DFT results

rhombohedral InLi₄Na₂Sb (space group R-3m), (10-10) face, 6.9 Å thin film | PBE (remark: doubtful: it includes the strain energy of another functional's geometry) | surface energy γ 0.64 J/m²
tetragonal GaKF₄ (space group I-4m2), (100) face, 11.2 Å thin film | LAK (remark: doubtful: it includes the strain energy of another functional's geometry) | surface energy γ 0.14 J/m²
orthorhombic SnAg₃ (space group Pmmn), (100) face, 9.5 Å thin film | r2SCAN+D3(BJ) (remark: doubtful: it includes the strain energy of another functional's geometry) | surface energy γ 0.92 J/m²
rhombohedral GeSb₂Se₄ (space group R-3m), (11-20) face, 3.8 Å thin film | PET-OMAD-S (machine-learned potential) | surface energy γ 0.05 J/m²
hexagonal VSi₂, (0001) face, 6.3 Å thin film | PBEsol | surface energy γ 2.39 J/m²
orthorhombic SiO₂ (space group Pna2₁), (010) face, 7.1 Å thin film | PBE (remark: doubtful: it includes the strain energy of another functional's geometry) | surface energy γ 1.92 J/m²; vs expt.: SiO2 (phase not stated): mean surface energy = 0.2577 J/m² (powder, filler surface in air, sum of dispersion and polar components, gravimetric wetting measurement)
rhombohedral Ni₄Co₂Fe (space group R-3m), (11-20) face, 6.1 Å thin film | EAM (force field) | surface energy γ 2.08 J/m²
tetragonal NiRuSi₂ (space group P4/mmm), (110) face, 6.2 Å thin film | AM05 (remark: doubtful: it includes the strain energy of another functional's geometry) | surface energy γ 1.48 J/m²
ZrGeTe4 (space group Cmc21), (110) surface, 11.5 Å film | r²SCAN (remark: doubtful: it includes the strain energy of another functional's geometry) | surface energy γ 0.59 J/m²
MgO, (110) face, 9.0 Å thin film | rigid-ion Morse (force field) | surface energy γ 2.02 J/m²; vs expt.: MgO (Fm-3m): surface energy = 1.2 J/m² (experimental)
B2 CdCa, (110) face, 13.3 Å thin film | PET-OMat-S (machine-learned potential) | surface energy γ 0.53 J/m²
cubic TiWV₂ (space group Fm-3m), (110) face, 6.5 Å thin film | WC (remark: doubtful: it includes the strain energy of another functional's geometry) | surface energy γ 2.61 J/m²